Calculated properties

Within HISS, a Re atom occupying a Mg lattice site (Re_Mg) in periclase (MgO) (spin-polarized, total moment 3 μB at charge state +2 and 2 μB at charge state +1) (remark: such values missed their lab check) is found to have a photoluminescence linewidth at 0 K for recombination of a valence-band hole with the defect in charge state +1 of 0.76 eV.
A W atom occupying a Hf lattice site neighboring interstitial H (W_Hf–H_i) in HfZrO4 [Pc] (net spin moment: 1 μB for charge +2, 2 μB for charge +1, metastable defect configuration for charge +2) was studied in HISS (remark: the pair isn't bound at some charges; the host also self-traps holes; such values missed their lab check), where its photoluminescence linewidth at 0 K for recombination of a valence-band hole with the defect in charge state +1 equals 0.58 eV.
Within HISS, a Lu atom occupying a Hf lattice site neighboring a missing O atom (Lu_Hf–V_O) in m-HfO2 (3-coordinate O site, mean O–Hf bond length 2.08 Å, spin-only moments 0 μB (charge +1) and 1 μB (charge 0), charge 0 in a higher-lying local minimum) (remark: the host also self-traps holes; such values missed their lab check) is found to have a photoluminescence linewidth at 0 K for recombination of a valence-band hole with the defect in charge state 0 of 0.53 eV.
Within DD-r2SCAN, a Te atom occupying an O lattice site (Te_O) in α-Al2O3 (spin-polarized, total moment 0 μB at charge state +6 and 1 μB at charge state +5) (remark: it has rearranged away from the named sites; the same atoms are lower as another defect; an unsure charge correction; such values missed their lab check) is found to have a photoluminescence linewidth at 0 K for recombination of a conduction-band electron with the defect in charge state +6 of 0.73 eV.
Within DD-r2SCAN, a vanadium atom occupying an Y lattice site in cubic Y2O3 (6-fold O-coordinated Y site, mean distance 2.28 Å, total magnetic moment 0 μB for q = +2 and 1 μB for q = +1) (remark: the host also self-traps holes; such values missed their lab check) is found to have a photoluminescence linewidth at 0 K for recombination of a valence-band hole with the defect in charge state +1 of 0.49 eV.
Substitutional Bi neighboring substitutional Te (Bi_Si–Te_Si) in diamond cubic Si [Fd-3m] (spin-polarized, total moment 0 μB at charge state +1 and 1 μB at charge state 0) was studied in HISS (remark: it has rearranged away from the named sites; depends on the cell's size; such values missed their lab check), where its photoluminescence linewidth at 0 K for recombination of a valence-band hole with the defect in charge state 0 equals 0.07 eV.
A B atom occupying a Si lattice site neighboring an O atom occupying a N lattice site (B_Si–O_N) in beta-Si3N4 [P63/m] (3-coordinate N site, mean N–Si bond length 1.74 Å, spin-only moments 1 μB (charge -1) and 0 μB (charge -2), charge -1 in a higher-lying local minimum) was studied in HISS (remark: one charge is never the lowest (negative U); the pair isn't bound at some charges; such values missed their lab check), where its photoluminescence linewidth at 0 K for recombination of a valence-band hole with the defect in charge state -2 equals 0.82 eV.
Within DD-r2SCAN, K on Ga's site in β-Ga2O3 [C2/m] (on the Ga site with 6 O neighbours at a mean 2.00 Å, net spin 1 μB at charge +1 and 0 μB at charge 0) (remark: the same atoms are lower as another defect; such values missed their lab check) is found to have a photoluminescence linewidth at 0 K for recombination of a conduction-band electron with the defect in charge state +1 of 0.58 eV.
Within DD-r2SCAN, Mn on B's site in BN [F-43m] (net spin 3 μB at charge +1 and 4 μB at charge 0, in a metastable form at charge +1) (remark: such values missed their lab check) is found to have a photoluminescence linewidth at 0 K for recombination of a valence-band hole with the defect in charge state 0 of 0.53 eV.
P on Si's site next to a vacancy of C in 4H-SiC [P63mc] (on the hexagonal site of Si and the quasi-cubic site of C, net spin 1 μB at charge 0 and 0 μB at charge -1) was studied in HISS (remark: such values missed their lab check), where its photoluminescence linewidth at 0 K for recombination of a valence-band hole with the defect in charge state -1 equals 0.37 eV.
A B atom occupying an Al lattice site neighboring a missing N atom (B_Al–V_N) in 2H-AlN (spin-polarized, total moment 0 μB at charge state +3 and 1 μB at charge state +2) was studied in DD-r2SCAN (remark: such values missed their lab check), where its photoluminescence linewidth at 0 K for recombination of a conduction-band electron with the defect in charge state +3 equals 0.55 eV.
An In atom occupying a Sn lattice site (In_Sn) in rutile SnO2 (spin-polarized, total moment 2 μB at charge state +1 and 1 μB at charge state 0) was studied in HISS (remark: such values missed their lab check), where its photoluminescence linewidth at 0 K for recombination of a conduction-band electron with the defect in charge state +1 equals 0.54 eV.
Within r²SCAN, a Hf atom occupying an In lattice site neighboring a missing O atom (Hf_In–V_O) in bixbyite In2O3 [Ia-3] (6-fold O-coordinated In site, mean distance 2.19 Å, total magnetic moment 1 μB for q = +2 and 0 μB for q = +1) (remark: the pair isn't bound at some charges; the host also self-traps holes; such values missed their lab check) is found to have a photoluminescence linewidth at 0 K for recombination of a valence-band hole with the defect in charge state +1 of 0.38 eV.
A B-vacancy complex (B_Ge–V_Ge) in diamond-cubic Ge (spin-polarized, total moment 0 μB at charge state -1 and 1 μB at charge state -2) was studied in DD-r2SCAN (remark: the spin is unsure; the pair isn't bound at some charges; depends on the cell's size; such values missed their lab check), where its photoluminescence linewidth at 0 K for recombination of a conduction-band electron with the defect in charge state -1 equals 0.06 eV and its photoluminescence linewidth at 0 K for recombination of a valence-band hole with the defect in charge state -2 equals 0.04 eV.